Q: What does r2SCAN+U+rVV10 give for MnGa2I6Cl2 [C2/m]?
A: The hole mass (at 19° from [10−1]) is 1.8 m_e, the hole mass (along b) is 2.5 m_e and the hole mass (at 19° from [101]) is 8.8 m_e.

Q: What does r2SCAN meta-GGA give for hexagonal gallium(III) sulfide?
A: The electron density of states mass is 0.30 m_e, the effective density of conduction states at 300 K is 4.1e+18 per cm³, the distance to the next conduction band is 0.43 eV, the hole mass is 1.6 m_e, the hole density of states mass is 2.8 m_e and the effective density of valence states at 300 K is 1.2e+20 per cm³.

Q: What does r2SCAN meta-GGA give for K$_{2}$CdO$_{2}$ [Pbcn]?
A: The elastic constant (C11) is 60.2 GPa, the elastic constant (C12) is 35.6 GPa, the elastic constant (C13) is 31.9 GPa, the elastic constant (C22) is 65.2 GPa, the elastic constant (C23) is 34.4 GPa and the elastic constant (C33) is 99.3 GPa.

Task: estimate the r2SCAN meta-GGA result for ScRuGa$_{2}$ [P2$_{1}$/m].
Answer: mean Bader charge (Sc) 1.56 e, mean Bader charge (Ru) -1.15 e and mean Bader charge (Ga) -0.20 e